Relaxed structures from a DFT study of C on N's site next to N on O's site in Si2N2O (Cmc21)

They can include metastable forms, forms that only their symmetry keeps from distorting, and reference structures, such as a clean host or a free molecule. Many lattices were held, and may come from another functional. Learned potentials proposed many of the starting structures, and made any amorphous part.

A supercell with the defect (1 C, 64 N, 31 O and 64 Si atoms, charge +2), relaxed in r2SCAN:
160
Lattice="4.4423 8.2515 -9.7118 -4.4423 -8.2515 -9.7118 -13.327 -2.7505 0" pbc="T T T"
N -2.012 -0.6 -18.769
C -12.244 -3.294 -18.4
N -13.097 -3.653 -17.438
Si -1.596 -0.744 -17.135
Si -10.453 -0.804 -16.994
Si -7.305 -0.827 -17.013
Si -11.458 -3.575 -16.805
O -8.885 -1.152 -16.834
N -2.306 -2.044 -16.268
N -6.967 0.682 -16.252
N -1.89 0.713 -16.284
N -6.391 -2.059 -16.245
N -11.235 -2.069 -16.119
Si -7.272 -4.653 -14.58
Si -5.97 -1.912 -14.586
Si -2.803 -1.908 -14.596
Si -10.455 0.833 -14.559
Si -7.32 0.811 -14.584
Si -1.555 0.841 -14.578
Si -10.396 -4.702 -14.462
Si -11.716 -1.91 -14.482
O -4.385 -1.571 -14.429
O 0.025 1.16 -14.353
O -8.841 -4.316 -14.273
O -8.881 1.145 -14.307
N -10.819 -6.212 -13.787
N -11.383 -3.455 -13.786
N -6.327 -3.426 -13.83
N -2.483 -3.424 -13.826
N -10.813 -0.662 -13.767
N -6.91 -0.685 -13.815
N -1.905 -0.67 -13.825
N -6.383 2.058 -13.84
N -2.515 2.058 -13.82
Si -7.366 -6.304 -12.192
Si -2.868 -3.584 -12.15
Si -6.038 1.873 -12.195
Si -1.554 4.673 -12.152
Si 1.575 4.66 -12.154
Si -10.496 -6.346 -12.104
Si -11.77 -3.58 -12.107
Si -5.998 -3.59 -12.147
Si -7.3 -0.859 -12.15
Si -10.436 -0.823 -12.105
Si -1.582 -0.827 -12.14
Si -2.869 1.929 -12.139
O -8.921 -6.639 -11.885
O -13.342 -3.886 -11.868
O -4.432 -3.934 -11.893
O -8.867 -1.172 -11.875
O 0.008 4.317 -11.89
O -4.464 1.665 -11.828
N -15.275 -7.588 -11.38
N -11.432 -7.584 -11.376
N -10.869 -4.833 -11.368
N -6.974 -4.808 -11.409
N -11.382 -2.064 -11.374
N -6.356 -2.075 -11.392
N -2.508 -2.073 -11.395
N -10.799 0.697 -11.376
N -6.946 0.666 -11.388
N -1.968 0.68 -11.388
N -6.412 3.412 -11.397
N -2.495 3.44 -11.386
N 1.922 6.18 -11.421
Si -5.75 3.264 -9.884
Si -16.493 -9.997 -9.803
Si -6.183 -7.319 -9.806
Si 1.556 6.34 -9.762
Si -14.928 -7.451 -9.702
Si -11.771 -7.434 -9.697
O -4.671 -6.703 -9.674
Si -10.493 -4.658 -9.701
Si -7.382 -4.628 -9.738
Si -11.766 -1.909 -9.703
Si -5.999 -1.94 -9.715
Si -2.866 -1.932 -9.715
Si -10.451 0.841 -9.706
Si -7.337 0.779 -9.721
Si -1.571 0.817 -9.719
Si -2.781 3.588 -9.707
Si -1.559 6.34 -9.726
O -8.937 -4.245 -9.494
O -4.436 -1.595 -9.452
O -0.011 1.189 -9.477
O 0.003 6.666 -9.471
O -13.355 -7.18 -9.415
O -8.872 1.179 -9.434
O -4.409 3.964 -9.437
N -11.364 -8.938 -8.964
N -10.836 -6.181 -8.952
N -7.126 -6.16 -8.983
N -11.43 -3.424 -8.95
N -6.395 -3.442 -8.966
N -2.512 -3.449 -8.96
N -10.828 -0.668 -8.954
N -6.938 -0.697 -8.957
N -1.929 -0.692 -8.965
N -2.503 2.069 -8.968
N -1.893 4.825 -8.956
N 1.976 4.86 -8.97
N -15.388 -8.982 -8.94
N -6.348 2.033 -8.941
Si -10.467 -6.33 -7.275
Si -7.361 -6.31 -7.292
Si -11.771 -3.578 -7.275
Si -6.023 -3.591 -7.292
Si -2.889 -3.58 -7.284
Si -7.317 -0.855 -7.28
Si -10.461 -0.832 -7.281
Si -1.565 -0.842 -7.287
Si -2.814 1.922 -7.282
Si -1.53 4.7 -7.279
Si 1.637 4.701 -7.295
Si -5.948 1.846 -7.241
O -8.905 -6.689 -6.964
O -13.331 -3.941 -7.011
O -4.455 -3.935 -7.038
O -8.888 -1.164 -7.035
O -4.384 1.547 -7.05
O 0.056 4.453 -7.014
N -15.273 -7.567 -6.524
N -10.818 -4.809 -6.531
N -6.972 -4.814 -6.535
N -11.398 -2.065 -6.522
N -6.378 -2.078 -6.532
N -2.526 -2.065 -6.545
N -10.809 0.687 -6.532
N -6.934 0.663 -6.523
N -1.891 0.686 -6.544
N -6.27 3.354 -6.452
N -2.467 3.447 -6.546
Si -10.456 -4.664 -4.862
Si -7.322 -4.669 -4.858
Si -6.013 -1.93 -4.856
Si -2.88 -1.923 -4.869
Si -10.448 0.822 -4.854
Si -1.559 0.828 -4.863
Si -11.759 -1.919 -4.849
Si -7.312 0.809 -4.84
O -8.89 -4.342 -4.578
O -4.447 -1.588 -4.6
O -8.877 1.163 -4.612
O 0.003 1.167 -4.573
N -11.396 -3.438 -4.086
N -6.374 -3.445 -4.109
N -2.508 -3.434 -4.114
N -10.818 -0.688 -4.094
N -6.962 -0.703 -4.098
N -1.927 -0.692 -4.134
N -2.517 2.07 -4.141
Si -1.607 -0.825 -2.456
Si -11.798 -3.567 -2.427
Si -10.455 -0.842 -2.42
Si -7.33 -0.85 -2.423
O -8.898 -1.212 -2.159
O -13.357 -3.894 -2.142
N -6.374 -2.074 -1.681
N -2.031 0.684 -1.75
N -11.428 -2.074 -1.649
